Within PET-OMat-S (machine-learned potential), Fe1 Mn1 Nb4 Ta4 in Cmmm, no. 65 is found to have an average volume per atom of 17 Å³/atom.
Au4 Ga3 Hf4 In1 in P-43m, no. 215 (pressurized to 1 GPa) was studied in AM05, where its calculated minimum direct band gap equals 0.501 eV.
Br4 K2 Na1 Rb1 in P2/m, no. 10 (biaxially strained by +3% in the (001) plane) was studied in r2SCAN meta-GGA, where its longest Br–neighbour distance in the first coordination sphere equals 3.444 angstrom and its strain along the (001) plane normal equals -3.186 %.
Cs1 I4 K2 Rb1 in P2/m, no. 10 was studied in BEEF-vdW (remark: without LO-TO splitting), where its highest phonon wavenumber at q = 0 (without LO–TO splitting) equals 108 cm^-1.
Al1 Co4 Ti1 in F-43m, no. 216 was studied in DFT (PBEsol), where its calculated band-gap energy equals 0.0 eV.
Cs2CaGeCl6 in Fm-3m was studied in PET-MAD-S 1.6 (machine-learned potential), where its longitudinal sound speed in the polycrystalline material equals 3.924 km s⁻¹, its shear sound speed (polycrystalline) equals 2.226 km s⁻¹ and its θ_D^el equals 235.0 K.
Cd1 Li1 Sb1 in F-43m, no. 216 was studied in PET-MAD-S 1.6 (machine-learned potential), where its average volume per atom equals 25 Å³/atom.
Within PBEsol+DMFT, N4 Ti1 V2 W1 in P3m1, no. 156 is found to have a largest local d moment surviving at long times in the paramagnet of 0.140 μ_B, a largest unscreened (instantaneous) d-shell local moment of 1.692 μ_B and a mass enhancement m*/m of 1.192.
Within r2SCAN meta-GGA, Sr2SbAs5 in Cm is found to have a CBM effective mass of 0.30 m₀.
Within PET-MAD-S 1.6 (machine-learned potential), Mo5 Nb6 W1 in Imm2, no. 44 is found to have a heat of formation of 0.0 eV/atom.
MgCu5 in P-62m was studied in HSEsol, where its average volume per atom equals 13 Å³/atom.
Within r2SCAN+rVV10, Co2 La1 Si1 Sn1 in I4mm, no. 107 is found to have a heat of formation of -0.5 eV/atom.